Computed values

We ran r2SCAN+SOC on a neutral H interstitial in Y8GeAs3Te3 (space group R-3m) (30-atom cell) and found that its density of states N(E) averaged over approximately E_F ± 0.4 eV is 0.391 states/eV per atom.
When RuIr₃(110) (space group P4/mmm) (d_slab = 9.5 Å) is calculated with PBEsol (remark: doubtful), the density of states N(E) averaged over approximately E_F ± 0.2 eV is 0.988 states/eV per atom.
When Mg7BeC16 (space group Immm) (middle pair) is calculated with HSE06, the calculated largest gap near E_F is 3.699 eV, the calculated energy gap between occupied and unoccupied states is 3.699 eV and the defect–defect interaction energy (negative if attractive) is -0.277 eV.
When WCrFeAl (space group F4̄3m) is calculated with PET-OMat-S (machine-learned potential), the V/N is 13.0 Å³ per atom.